crystal & case & functional & remark & Ru 3d5/2 core-level binding energy relative to E$_{F}$ (calibrated against one experimental peak) [eV] & Ru 3d5/2 binding energy shift relative to the substrate peak [eV] \\
\hline
bare Ru(0001) & surface Ru atom (bonded to H and 9 Ru, and to C of the adsorbate; 0.1 Å above the adsorbate-free surface's top heavy atom) beside the adsorbed product of the step RuCp2 → C10H9Ru* + H* (RuCp2 dissociates at a C-H bond of a ring), coverage 0.99 per nm² & RPBE ΔSCF on r2SCAN+rVV10 geometries & its lab check passed, but had no case like this; the product may have lower forms & 279.85 & -0.15 \\